Calculated properties

NiCo<sub>2</sub>RuSi<sub>8</sub> (space group Pmmm, #47) by PBEsol -> lattice parameter along the a axis 3.757 Å, b-axis lattice constant 5.533 Å, unit-cell parameter c 7.591 Å, calculated density 5.286 g cm⁻³, average nearest-neighbor distance 2.315 Å, smallest first-neighbour distance of nickel 2.334 Å
Pb2ZrTiO6 (space group P4mm), +0.5% biaxial strain in the (001) plane by LDA -> lattice parameter along the a axis 3.987 Å, unit-cell parameter c 8.237 Å, calculated density 8.238 g cm⁻³, average nearest-neighbor distance 2.061 Å, smallest first-neighbour distance of zirconium 1.975 Å, maximum distance from Zr to its first-shell neighbors 2.040 Å
SnCoH<sub>3</sub> (space group Cmcm, #63) by rev-vdW-DF2 -> lattice parameter along the a axis 3.248 Å, b-axis lattice constant 13.53 Å, unit-cell parameter c 4.763 Å, calculated density 5.732 g cm⁻³, average nearest-neighbor distance 1.475 Å
PdPt<sub>4</sub> (space group R-3m, #166) by PBE -> lattice parameter along the a axis 2.797 Å, unit-cell parameter c 34.38 Å, calculated density 18.97 g cm⁻³, average nearest-neighbor distance 2.792 Å, smallest first-neighbour distance of palladium 2.789 Å, maximum distance from Pd to its first-shell neighbors 2.797 Å